Calculated properties

HSE06 on r2SCAN geometries run on In-Ga-Zn oxide (amorphous, 3:1:1 metal atomic ratio), In atom (with a share of the trapped electrons; neighbours O at 2.08, 2.11 and 2.14 Å; nearest metal In at 2.76 Å; 1.56 Å from the defect) at an O vacancy holding one H (charge -1; as H on metal; the missing O was bonded to 2 In and 1 Zn; nearest metals In at 1.6 Å, In at 2.1 Å, In at 2.2 Å, Zn at 2.6 Å and Zn at 3.1 Å) (remark: such values missed their lab check, which had only other elements; a learned potential made the glass; it may ionize in a larger cell; metals trap two of the electrons, and in HSE06 such forms are almost never as stable as charge +1) finished: ¹¹⁵In C_Q = 296 MHz, EFG tensor asymmetry = 0.76
ωB97M-V/C-PCM//B3LYP-D4 run on wet-etch step in which HCl in water breaks the Si-O bond of the SiO2 cluster model Si(OH)3-OSiH3, 3 further explicit waters, etchant at 1 mol/L, its parts already together, associative path (remark: this method missed its lab check) finished: ΔG(separated reactants → reactant complex) at 25 °C = 16.4 kJ/mol, Gibbs free energy of the first transition state (Si-Cl bond formation and 2 H transfers) relative to the separated reactants at 25 °C = 82.4 kJ/mol, ΔG(isolated reactants → transition state 2) for cleavage of the Si–O bond at 25 °C = 84.4 kJ/mol, free energy of the product complex with respect to the isolated reactants at 25 °C = 53.9 kJ/mol
rev-vdW-DF2//r2SCAN+rVV10 run on bare Cu(111) surface, reaction C6H13S* → C6H13* + S* at a full inhibitor layer of hexanethiol (bound by HexSH → C6H13S* + ½ H2; 6.1 per nm²), 1.48 nm² cell (remark: r2SCAN+rVV10 missed its lab check on layers' densities and losses) finished: energy barrier to reaction = 1.43 eV
RPBE//rev-vdW-DF2 run on atomic H adsorbed on Si-terminated tetragonal MoSi2(112) precovered with 4.0 N(CH3)2 per nm², 1.24 nm² cell (remark: the same calculation in rev-vdW-DF2 missed its lab check on clean surfaces) finished: formation energy referenced to gas-phase H2 = -0.24 eV, adsorption energy penalty vs. the clean surface (positive = weaker binding) = 0.23 eV
DFT-HSE06 run on alpha-aluminum oxide (R-3c), F_O-Vac_Al complex, charge 0, spin 1, about C1 symmetry, nucleus: O with 4 Al at 1.86 to 2.07 Å, 2.29 Å from the atom with the most spin finished: ¹⁷O HFC principal value A_ii (lowest in magnitude) = -4.80 MHz, intermediate-magnitude principal value of the ¹⁷O hyperfine tensor = -4.91 MHz, largest-magnitude principal value of the ¹⁷O hyperfine tensor = -41.8 MHz, core contribution to the ¹⁷O Fermi contact term = 10.1 MHz
binary-encounter-Bethe (BEB) theory on Hartree-Fock orbitals with an ωB97M-V threshold run on gaseous Pt(CO)3(PH3), name: tricarbonyl(phosphine)platinum (remark: not checked against measurements; Hartree-Fock's electronic state may differ from DFT's) finished: total electron-impact ionization cross section Q_ion(10 eV) = 0.331 Å², total electron-impact ionization cross section Q_ion(12 eV) = 1.10 Å², total electron-impact ionization cross section Q_ion(15 eV) = 2.41 Å², total electron-impact ionization cross section Q_ion(20 eV) = 5.41 Å², total electron-impact ionization cross section Q_ion(30 eV) = 11.0 Å², total electron-impact ionization cross section Q_ion(50 eV) = 15.9 Å²
RPBE on rescaled rev-vdW-DF2 geometries run on O at a subsurface interstitial site of the Ni/Si-terminated NiSi(111) surface, axes b < a < c, the most weakly bound atom of an adsorbed layer of 5.2 O atoms/nm² (4 per cell), with the others left on the surface, most stable site 2.15 to 4.3 Å deep (remark: the same calculation in rev-vdW-DF2 missed its lab check on pure metals; the layer reconstructs the surface, and other reconstructions may be lower) finished: ΔE relative to on-surface O = 2.64 eV
B2GP-PLYP-D3(BJ)//ωB97X-D3(BJ) run on the gas-phase dissociation MoCp(OMe)2 → MoCp(OMe) + OCH3 (remark: not checked against measurements) finished: BDE(0 K) = 3.23 eV